DFT results

Within CCSD(T)//ωB97X-D3(BJ), the gas-phase ion-pair formation e⁻ + SnMe3 → SnMe2⁺ + CH3⁻ + e⁻ (remark: not checked against measurements) is found to have a 0 K thermochemical limit for the reaction of 9.35 eV.